Computed values

Task: estimate the r2SCAN+U result for SrMg4Fe3P16O48 [P-1].
Answer: ΔEf -2.54 eV/atom

Task: estimate the RPBE result for the (001) surface of BaAu11Zn [C2/m].
Answer: hydrogen adsorption energy calculated with the RPBE functional -0.01 eV